DFT-r2SCAN gives Rb$_{2}$NiIO$_{6}$ in C2/m a net spin moment of 0.00 μB/atom.
DFT-r2SCAN gives ScCo$_{3}$As$_{2}$ in C2/m a net spin moment of 0.04 μB/atom.
DFT-r2SCAN predicts that Y$_{2}$MnPt$_{7}$P$_{3}$ in I$\bar{4}$m2 has a net spin moment of 0.00 μB/atom.
DFT-r2SCAN predicts that K2BaIrO5 in Immm has a net spin moment of 0.00 μB/atom.
DFT-r2SCAN gives TlBa2NpF8 in I-4m2 a net spin moment of 0.00 μB/atom.
DFT-r2SCAN gives V$_{2}$PdPt$_{9}$ in P4/mmm a net spin moment of 0.00 μB/atom.
r2SCAN+rVV10 predicts that KNaPaTe$_{3}$ in P2$_{1}$/m has a net spin moment of 0.00 μB/atom.
r2SCAN+U predicts that AgFeZr$_{2}$F$_{11}$ in C2/m has a net spin moment of 0.00 μB/atom.
r2SCAN+rVV10 predicts that Ca$_{2}$CoSi in R3m has a net spin moment of 0.00 μB/atom.
r2SCAN+U predicts that Cs$_{2}$Ni$_{3}$CoF$_{12}$ in C2/m has a net spin moment of 0.06 μB/atom.
DFT-r2SCAN predicts that SrEu(CN$_{2}$)Br$_{2}$ in Cm has a net spin moment of 1.00 μB/atom.
r2SCAN+rVV10 predicts that Cs2TaI2Cl4 in I4/mmm has a net spin moment of 0.11 μB/atom.
r2SCAN+rVV10 gives K$_{3}$Y$_{2}$NpS$_{6}$ in C2/m a net spin moment of 0.00 μB/atom.
r2SCAN+U+rVV10 predicts that C12H14MnN4O14 in P-1 has a net spin moment of 0.11 μB/atom.
r2SCAN+rVV10 predicts that Pu2BrCl5 in Pm has a net spin moment of 0.00 μB/atom.
DFT-r2SCAN gives Nb$_{14}$VW in P4/mmm a net spin moment of 0.00 μB/atom.